DFT results

We ran rev-vdW-DF2 on gaseous In(Me)3 (from the crystal with space group R3) and found that its permanent electric dipole moment (μ) is 0.01 D and its average In–C bond length is 2.184 angstrom.
When an oxygen divacancy (Va_O–Va_O) in C-type Y2O3 (charge +1, spin 1/2, about C2 symmetry, nucleus: O with 4 Y at 2.23 to 2.34 Å, 4.68 Å from the atom with the most spin, mean of 2 alike) is calculated with hybrid DFT (HSE06), the a_iso(¹⁷O) is 4.52 MHz, the ¹⁷O dipolar hyperfine coupling T (A∥ = a_iso + 2T) is 0.73 MHz, the nuclear quadrupole coupling constant of ¹⁷O is -0.70 MHz, the quadrupole asymmetry parameter is 0.58, the ∫(ρ↑ − ρ↓) dV over the atom's Voronoi cell is -0.017 electrons and the N_s↑ − N_s↓ in the atom's PAW sphere is -0.001 electrons.
We ran LDA on PBEsol geometries on a random distribution of interstitial hydrogen in WSi2 (I4/mmm, tetragonal) (3.2 per 100 lattice sites) and found that its Fermi-level DOS per atom is 0.14 states/(eV atom).
When the surface reaction CH2CHCHCO* + O* ⟶ CHCHCHCO* + OH* on the Rh(211) slab is calculated with RPBE//rev-vdW-DF2, the E_a relative to separately adsorbed reactants is 1.62 eV.
We ran optB88-vdW//rev-vdW-DF2 on adsorbed layer of I atoms on Al-terminated RuAl(100) (1.07 nm² cell) (remark: not checked against measurements) and found that its mean formation energy per adsorbate at 0.9 per nm², against I2(g) is -2.06 eV, its mean formation energy per adsorbate at 1.9 per nm², against I2(g) is -2.02 eV, its mean formation energy per adsorbate at 2.8 per nm², against I2(g) is -2.01 eV, its mean formation energy per adsorbate at 3.7 per nm², against I2(g) is -1.99 eV, its mean formation energy per adsorbate at 4.7 per nm², against I2(g) is -1.93 eV and its mean formation energy per adsorbate at 5.6 per nm², against I2(g) is -1.87 eV.
We ran ωB97X-D3(BJ) on the conversion of Ir(acac)(CO) to Ir(C2H5)(acac)I(CO) by vapor-phase oxidative addition of CH3CH2I (acac: acetylacetonate) and found that its Δ_rS(298 K, 1 bar) is -183.0 J/(mol K) and its ΔZPE of reaction is 4.3 kJ mol⁻¹.
When the 15 O atoms (those within 4 Å of the defect) at an O vacancy holding two H (charge 0; as two H on metals; the missing O was bonded to 2 In, 1 Ga and 1 Zn; nearest metals In at 2.1 Å, Zn at 2.2 Å, Ga at 2.3 Å, In at 2.6 Å and Zn at 3.0 Å) in amorphous-phase InGaZnO4 is calculated with DFT (r2SCAN) (remark: not checked against measurements; a learned potential made the glass), the site-averaged initial-state O 1s CLBE shift relative to the same sites without the defect is 0.00 eV.
We ran r2SCAN+rVV10 on antipolar orthorhombic (Pbca) Hf0.5Zr0.5O2 with Y on 6.25% of cation sites, compensating vacancies on 1.56% and uncompensated vacancies on 1.56% of O sites (stress-free, one quasi-random Hf15Zr15Y2O62 cell) and found that its effective coordination number of oxygen is 3.4 and its mean interatomic distance from O to its bonded neighbors is 2.141 angstrom.
When the decomposition of adsorbed hexafluoroacetylacetonate to adsorbed CF2C(O)CHC(CF3)O and adsorbed F on Ru(0001) (hfac: hexafluoroacetylacetonate) is calculated with optB88-vdW//rev-vdW-DF2 (remark: the same calculation in rev-vdW-DF2 missed its lab check), the barrier height from the adsorbed reactant to the transition state is 0.65 eV.
We ran RPBE//r2SCAN+rVV10 on the reaction C(CH3)3* → H* + CH2C(CH3)2(g) (β-hydride elimination; the group's β H atom goes to a surface Ge atom that is two bonds from its site) at the two atoms of one dimer (Ge-C(CH3)3 and Ge-H) on otherwise clean Si(001)-2×1, with its top layer of Ge (2.36 nm² cell) (remark: not checked against measurements; a state with two lone dangling bonds may have a lower, spin-polarized form) and found that its reaction energy to the adsorbed products, before desorption is 0.89 eV.
When molybdenum diffusing by the vacancy mechanism in TiB2 (P6/mmm, hexagonal) (on Ti's site, paired with a vacancy of Ti) is calculated with DFT (r2SCAN) (remark: not checked against measurements; activation energies built on it missed their lab check), the migration energy in the (001) plane is 7.29 eV, the upper limit on the migration energy for diffusion in all three dimensions is 9.70 eV and the peak energy of the highest impurity–vacancy exchange step, measured from the most strongly bound impurity–vacancy pair is 7.29 eV.
We ran transition-state theory on rev-vdW-DF2//r2SCAN+rVV10 on the reaction BuPO3H2* → BuPO3H2 at a full inhibitor layer of butylphosphonic acid (bound by BuPO3H2 + OH* → PC4H10O3* + H2O; 3.4 per nm²) on a-TiO2 with an OH site density of 4.1 sites/nm² (1.46 nm² cell) (remark: r2SCAN+rVV10 missed its lab check on layers' densities and losses; from a constrained structure, not a true saddle; one patch of a glass that a learned potential made; with estimated vibrations) and found that its Arrhenius E_a of the forward reaction at 250 °C is 0.08 eV and its decadic logarithm of the rate constant for the forward step in s⁻¹ at 250 °C is 12.7.
When a gain peak (mostly the bend of NH bonded to Hf and Si) in the infrared difference spectrum (after less before, reacting groups only, field normal to the surface, 20 cm-1 line width) of the step N-H* + HfCp(NMe2)3 → N-Hf(C5H5)(NMe2)2* + HNMe2 on β-Si3N4(0001) with 6.0 NH2 and 6.0 NH per nm² (1.5 nm² cell) is calculated with r2SCAN+rVV10 (remark: not checked against measurements; the product may have lower forms), the increase in I_IR per cell, reported as one line of the same peak amplitude is 72 km/mol.
We ran DFT (r2SCAN) on the face-centred cubic Ir(111) / S / face-centred cubic Ir(111) stack with S at 12.1 × 10¹⁴ cm⁻² (listed from the bottom up, close-packed rows parallel, the two leads aligned) (remark: an idealized interface) and found that its ⟨q_Bader⟩ of interlayer S is -0.25 e and its smallest distance between an sulfur atom and any iridium atom is 2.24 angstrom.
We ran ωB97M-V//ωB97X-D3(BJ) on the gas-phase dissociative electron attachment e⁻ + Ir(dmae) → Ir + dmae⁻ (dmae: 2-dimethylaminoethoxo) (remark: not checked against measurements) and found that its thermochemical threshold at 0 K is 1.61 eV.
We ran DD-PBE0 on HSE06 geometries on a magnesium dopant on a silicon site (Mg_Si) in 4H-SiC (4H polytype, charge 0, spin 1, on the quasi-cubic site of Si, about Cs symmetry, nucleus: C with 3 Si at 1.84 to 1.85 Å and 1 Mg at 2.11 Å, 3.47 Å from the atom with the most spin, mean of 2 alike) and found that its A_iso(¹³C) is 13.7 MHz, its b(¹³C) (where A∥ = a + 2b) is 16.7 MHz and its ∫(ρ↑ − ρ↓) dV over the atom's Voronoi cell is 0.356 electrons.
When a free-standing (011) film of 8 cation layers cut from polar orthorhombic (Pca21) HfO2 (polar axis c, with 1 × (O added as a peroxide) on each face per 37 Å² cell) is calculated with r2SCAN+rVV10 (remark: not checked against measurements; it may have no barrier to the lower form; only metastable), the average bond length d_avg in cation layer 7 counted from the face on the positive side of the polarization is 2.128 angstrom and the average bond length d_avg in cation layer 8 counted from the face on the positive side of the polarization is 2.087 angstrom.
We ran r2SCAN+rVV10 on a shorted capacitor of monoclinic (P21/c) Hf0.5Zr0.5O2 (001) between W(110) electrodes (8 cation planes thick, ordered alloy, clamped to the polar phase's lattice, twofold axis a along the polar phase's long axis, bcc W strained to fit the film, abrupt single-domain model, at the narrower of its two interfaces) (remark: not checked against measurements; the film reconstructed here) and found that its interfacial Zr–W contact density (Zr in the film, W in the electrode) is 13.9 per nm², its minimum distance between Zr in the film and W in the electrode is 2.98 angstrom and its interatomic distance averaged over Zr(film)···W(electrode) contacts is 3.47 angstrom.
When a single gas-phase pair of neutral Tc and In atoms (lowest electronic state found) is calculated with scalar-relativistic r2SCAN, the highest occupied one-electron energy level at an internuclear separation of 0.35 Å is -4.55 eV, the highest occupied one-electron energy level at an internuclear separation of 0.4 Å is -4.89 eV, the highest occupied one-electron energy level at an internuclear separation of 0.45 Å is -4.85 eV, the highest occupied one-electron energy level at an internuclear separation of 0.5 Å is -4.36 eV, the highest occupied one-electron energy level at an internuclear separation of 0.6 Å is -5.04 eV and the highest occupied one-electron energy level at an internuclear separation of 0.7 Å is -4.63 eV.
We ran HSE06//r2SCAN+rVV10 on the reaction H(surface) + 1/2 F2(g) → F(surface) + 1/2 H2(g) on partially F-substituted Si(100)-(2×1):H (one H per dimer atom, 5.1 H nm⁻² exchanged for F) (1.18 nm² cell) (remark: r2SCAN+rVV10 missed its lab check on metals) and found that its mean energy of reaction for building up this coverage from zero is -3.71 eV.
We ran PBE0-D3(BJ) on r2SCAN+rVV10 geometries on one Xe atom in phosphosilicate glass (PSG) with P:Si = 1:8 (Si32P4O74 model) (at one cell's lowest site, centred 3 Å from the nearest atom of the undisturbed glass, closest contact Xe to O 3.25 Å) (remark: not checked against measurements; the glass is a bond-switching model; bonds of the glass change; counted from a lower form of the glass) and found that its E_sol (vs. free gas, < 0 if bound) is -0.12 eV.
We ran DFT (r2SCAN) on a free-standing 0.61 nm diameter [2-1-10] nanowire of TaN (P-6m2) (8 atoms per repeat, as Ta4N4) (remark: magnetic here, unlike the bulk, perhaps spuriously) and found that its maximum magnetic moment per atomic site is 0.35 Bohr magnetons, its minimum local magnetic moment (negative if antiparallel to the largest) is -0.35 Bohr magnetons and its net magnetic moment per 8-atom cell (sum of atomic moments) is 0.00 Bohr magnetons.
When a ruthenium dopant on an iridium site (Ru_Ir) in IrAl (Pm-3m, cubic) is calculated with DFT-PBEsol (remark: not checked against measurements), the defect formation energy relative to the lowest-energy Ru site at the Ir-rich limit where a native defect becomes spontaneous is 0.00 eV, the defect formation energy relative to the lowest-energy Ru site at the Al-rich limit where a native defect becomes spontaneous is 0.00 eV and the formation energy above that of the most favorable Ru site, for chemical potentials at the middle of their allowed range is 0.00 eV.
When a Si atom (bonded to 4 O at 1.60 to 1.62 Å; 3.9 Å into the amorphous SiO2 from the interface) in a stack of SiO2 on Si(110) is calculated with hybrid DFT (HSE06) (remark: one small model of the interface), the IAO partial charge on Si in the ground state is 1.85 e.